Calculated properties

Task: estimate the GW (G0W0@PBE) result for GaP ((001) biaxial strain, ε_∥ = +2.4%, ε_⊥ = 0).
Answer: theoretical electronic band gap 1.9 eV
Experiment gives unstrained GaP (F-43m) a band gap of 2.26 eV (approximate).